Calculated properties

compound  case  functional  remark  energy of the molecule beside the bond before it reacts (relative to the free gas and the empty glass) [eV]
amorphous SiCN:H dielectric whose H atomic fraction is 39% (represented by Si36N22C28H54)  reaction Si-N + HBr → Si-Br + H-N of one molecule with one Si-N bond, for cleavage of one 1.76 Å bond selected for low transition-state energy, the Si under attack bound to 1 H, 1 N and 2 C, the leaving N to 3 Si at 112° and 128° from the bond  r2SCAN on r2SCAN+rVV10 geometries  not checked against measurements; the glass is a bond-switching model; the molecule is no longer intact at the start  -0.25